Simulation summary

formula  symmetry  case  functional  remark  result
zircon (ZrSiO4)  -  Y–Al complex (Y(Zr)–Al(Si)), charge -1, spin 1/2, about Cs symmetry, nucleus: Si with 4 O at 1.61 to 1.63 Å, 4.02 Å from the atom with the most spin  PBEsol on HSE06 geometries  the isotropic part lacks core polarization  isotropic ²⁹Si hyperfine parameter A_iso 0.42 MHz; A_dip(²⁹Si) (A∥ = A_iso + 2A_dip) -0.15 MHz
monoclinic zirconium oxide  -  Zr self-interstitial, net spin 1 μB at charge +1 and 0 μB at charge 0  HISS  such values missed their lab check  E_rel (q = +1, from the q = 0 geometry) 0.68 eV; Huang–Rhys factor for lattice relaxation after the charge-state change 0 → +1, evaluated in charge state +1 17; effective phonon energy ħΩ in charge state +1, along the +1/0 configuration coordinate 30 meV; E_rel (q = 0, from the q = +1 geometry) 0.62 eV; Huang–Rhys factor for lattice relaxation after the charge-state change +1 → 0, evaluated in charge state 0 15; effective phonon energy ħΩ in charge state 0, along the +1/0 configuration coordinate 28 meV
cluster of 5 Co atoms on the bare (010) surface of α-MoO3  -  lowest flat-lying form  r²SCAN+rVV10  an atom lies within the surface; the flat form isn't level  minimum intra-cluster Co-Co bond length 2.43 Å; nearest-neighbour distance to surface O 1.80 Å; cluster net charge from Bader analysis 4.23 e; cluster-projected net spin moment, Hirshfeld scheme 8.3 μ_B; adhesion energy relative to the free cluster frozen in its supported geometry (positive = bound) 12.01 eV
ZrCl4 adsorbed on bare tetragonal SrTiO3(001) with TiO2 termination  -  coverage 0.83 per nm², intact  ωB97M-V//r²SCAN+rVV10  not checked against measurements; the real surface's reconstruction is left out  adsorption energy (negative if bound) -5.61 eV
diamond-structure Ge (Fd-3m) in which Cd replaces 1.56% of the atoms (N_Cd = 6.8×10²⁰ cm⁻³)  -  periodic array of neutral dopants, at the undoped r2SCAN lattice, no spin-orbit coupling, conduction band edge taken at L  r²SCAN  not checked against measurements  ratio of free-hole concentration to dopant concentration 2
amorphous In-Ga-Zn oxide (In:Ga:Zn = 1:3:6)  -  Zn atom (with a share of the trapped electrons; neighbours O at 1.95, 2.06 and 2.10 Å; nearest metal Zn at 2.42 Å; 2.85 Å from the defect) at interstitial H (charge -1; as a hydroxyl; nearest metals Zn at 2.6 Å, Zn at 2.7 Å, Zn at 2.9 Å, Ga at 3.0 Å and In at 3.2 Å)  HSE06 on r²SCAN geometries  such values missed their lab check; a learned potential made the glass; it may ionize in a larger cell; metals trap two of the electrons, and in HSE06 such forms are almost never as stable as charge +1  ⁶⁷Zn NQCC (C_Q) -21.8 MHz; EFG asymmetry parameter η 0.68
added oxygen atom in amorphous Ta39Al14N47  -  in one cell, at the most stable site, with nearby atoms Al 1.82, Ta 2.08, Ta 2.15, Ta 2.17 Å away, without zero-point energy  RPBE on rescaled r²SCAN geometries  not checked against measurements; the glass itself settled at a site, which makes this unsure; a most stable site has a host atom moved to another place, and a lower one may have been missed; a learned potential made the glass  solution energy per atom at the energetically most favourable site, relative to spin-triplet O2(g) -3.98 eV
an In vacancy near the interface of pseudomorphic In0.5Ga0.5As on InP(001)  -  0.8 Å into the InP from interface 1, at a site bonded to 2 As + 2 P, Fermi level at the VBM of In0.5Ga0.5As, against tetragonal In  r²SCAN  one site in one model; not checked against measurements  E_f (q = -2) 3.92 eV; E_f (q = -3) 4.36 eV
bixbyite indium sesquioxide  Ia-3, No. 206  C substituting for O, net spin 1 μB at charge +5 and 0 μB at charge +4, in a metastable form at charge +4  DD-r²SCAN  it has rearranged away from the named sites; one charge is never the lowest (negative U); the same atoms are lower as another defect; an unsure charge correction; the host also self-traps holes; such barriers missed their lab check, and real ones can be far lower  classical hole capture barrier at charge +4 from the configuration coordinate diagram 0.29 eV
SiO2/Si(111) stack  -  Si atom (bonded to 3 O at 1.61 to 1.63 Å and 1 Si at 2.33 Å; 1.2 Å from the defect's centre; 2.3 Å into the amorphous SiO2 from the interface) at an O vacancy (charge 0; 2.5 Å into the amorphous SiO2 from the interface) in a stack  HSE  one small model of the interface  ground-state intrinsic atomic orbital charge q_IAO of Si 1.39 e
splitting of surface-bound SiH3Cl into adsorbed SiH2Cl and one hydrogen adatom on the silicon-terminated (110) face of Mo3Si precovered with 17.0 oxygen atoms per square nanometer  -  1.35 nm² cell  harmonic transition-state theory on optB88-vdW//rev-vdW-DF2  the same calculation in rev-vdW-DF2 missed its lab check on clean surfaces' barriers; the layer has a lower arrangement that the search missed; the surface itself rearranges; counts from the reactant's rearranged layer; the top may be too high, as its layer is in a higher form than the reactant's; the search may have missed a lower arrangement of the layer; may include a further rebuilding of the surface; only an estimate, as no saddle converged  log10 of the probability of reaction per impinging gas molecule at 300 °C, provided the layer does not block it -38.6
the gas-phase oxidative addition CoH(PF3)3 + SiH2Cl2 → CoH(SiH2Cl)Cl(PF3)3  -  -  transition-state theory with Eckart tunneling on ωB97M-V//ωB97X-D3(BJ)  this method missed its lab check on rates; overstated, as the saddle lies below the reactants; may be far slower at low pressure  base-10 logarithm of the high-pressure-limit probability of reaction per collision at 100 °C -5.9; base-10 logarithm of the high-pressure-limit probability of reaction per collision at 200 °C -6.1; base-10 logarithm of the high-pressure-limit probability of reaction per collision at 300 °C -6.2; base-10 logarithm of the high-pressure-limit probability of reaction per collision at 400 °C -6.3
In-Zn-O in the amorphous phase (In:Zn at. ratio 2:1)  -  O atom (neighbours In at 2.06 Å (which has 5 O), In at 2.17 Å (6 O), In at 2.25 Å (6 O), In at 2.30 Å (5 O)), defect-free, quenched sample 7, 1 eV broadening, energy scale calibrated to ZnO's measured peak  LAK with a full core hole on r²SCAN geometries  such values missed their lab check; a learned potential made the glass  rising-edge energy at 0.25 Mb in the O K-edge absorption spectrum 531.54 eV; intensity-weighted mean energy of the O K-edge absorption (528–548 eV) 538.49 eV; oxygen K-edge absorption peak energy (1st of 4 peaks) 533.4 eV; photon energy of O K-edge absorption peak 2 of 4 538.5 eV; O K-edge XANES peak position (peak 3 of 4) 541.5 eV; E_peak (O K-edge XAS, peak 4 of 4) 545.2 eV
oxygen vacancy (V_O) in the vicinity of the β-Ga2O3(-201)/amorphous SiO2 interface  -  3.8 Å into the β-Ga2O3 from interface 2, at a site bonded to 3 Ga  TASK  one site in one model; a metastable level in HSE06; the same calculation in HSE06 missed its lab check  charge transition level (CTL) +2/+1 with the β-Ga2O3 VBM set to zero 2.42 eV; charge transition level (CTL) +1/0 with the β-Ga2O3 VBM set to zero 1.64 eV
pseudomorphic Al0.25Ga0.75As/GaAs(001)  -  Ga atom (bonded to 4 As at 2.44 to 2.49 Å; 2.5 Å from the defect's centre; 6.3 Å into the Al0.25Ga0.75As from the interface) at interstitial H (charge -1; 4.8 Å into the Al0.25Ga0.75As from the interface) in a stack  r²SCAN ΔSCF on HSE06 geometries  atoms' shifts narrowly missed their lab check; one small model of the interface; the alloy is an ordered stand-in; includes this model's interface dipole  ΔEB(Ga 2p) with respect to the mean EB inside the GaAs without the defect -0.31 eV
fluorinated monoclinic HfO2(-111), with 18.3 F per nm²  -  surface Hf atom (bonded to 3 O and 4 F, and to I of the adsorbate; 2.3 Å below the adsorbate-free surface's top heavy atom) beside intact adsorbed HfI4, coverage 0.76 per nm²  HSE06 ΔSCF on r²SCAN+rVV10 geometries  its lab check passed, but had no case like this; the surface is metastable, as it has a lower form; its calibration, in a metal, may not carry over; at best metastable, as a reacted form is lower; a bond of the surface opens; less sure, as electrons probably drifted into a level that the hole pulls down; less sure for a transition metal in a compound  Hf 4f7/2 core ionization energy (relative to the vacuum level of the surface with no adsorbate, calibrated using one experimental peak) 24.66 eV